{"formula": "K2TiF5", "sg": "Pnma", "xc": "r²SCAN+U", "vibrational free energy (50 K) [meV/atom]": 43, "vibrational free energy (100 K) [meV/atom]": 39, "vibrational free energy (200 K) [meV/atom]": 23, "vibrational free energy (298 K) [meV/atom]": -2, "vibrational free energy (600 K) [meV/atom]": -121, "vibrational free energy (1000 K) [meV/atom]": -337}